Computed values

We ran MACE-MPA-0 (machine-learned potential) on Si₄C₂SnGe (I4̄, no. 82) and found that its Voigt–Reuss–Hill shear modulus is 26.94 GPa, its isotropic Young's modulus in the Voigt–Reuss–Hill (VRH) scheme is 74.36 GPa, its highest Gamma-point phonon wavenumber of the calculated cell is 502.8 cm⁻¹, its enthalpy of mixing ΔH_mix from the I4̄2d end members Si₂CGe and Si₂CSn is 13.25 meV atom⁻¹, its Poisson's ratio from the Hill-averaged bulk and shear moduli is 0.380 and its longitudinal wave velocity of the polycrystalline aggregate is 5.744 km/s.
We ran GGA-PBEsol on GeHf2SnSi2N8 (Pm) and found that its mass density is 6.176 g/cc, its avg. NN distance rNN is 1.846 angstrom, its a-axis length is 8.208 angstrom, its b is 3.178 angstrom, its c lattice constant is 8.251 angstrom and its lattice angle β of the conventional cell is 116.5 °.
When W substituting for Ta in TaMoSe₄ (P6̄m2, no. 187) (substitution level 1/4) is calculated with PBE+D3(BJ) (remark: doubtful), the D(E) averaged from about 0.4 eV below to about 0.4 eV above EF is 0.303 states/eV per atom.
We ran GGA-PBEsol on a sheet of W2MoReS8 (Pm) (2 layers) and found that its WF is 4.11 eV.